Simulation summary

PBEsol ΔSCF on r2SCAN+rVV10 geometries run on OH-terminated α-cristobalite SiO₂(101) bearing 4.9 single Si–OH groups per square nanometer, In atom (in C2H6InO3; bonded to 2 O and C, and to 2 O of the surface) of the adsorbed product of the step O-InMe2* + O3 → O-InMe(OOOMe)* (earlier: InMe3 binds at O-H and loses Me as CH4), adsorbed at a surface density of 0.61 × 10¹⁴ per cm² (remark: its lab check passed, but had no case like this; its calibration, in a metal, may not carry over; the product may have lower forms) finished: core-level In 3d5/2 binding energy (from the vacuum level of the adsorbate-free surface, calibrated to one measured line) = 450.89 eV
LC-ωPBE-D3(BJ)/SMD//B3LYP-D4 run on hydrolytic cleavage of the germanium–tin bond of the GeSn model compound GeH₃-SnH₃ by H2O in an aqueous medium, direct pathway with no adduct intermediate, in pure water, 3 extra water molecules treated explicitly (remark: this method missed its lab check; no saddle was found, so a constrained structure stands in for it; a structure keeps a stray imaginary mode) finished: Gibbs energy of the first transition state relative to the separated reactants (Ge-O forms and Ge-Sn breaks, 25 °C) = 151.0 kJ/mol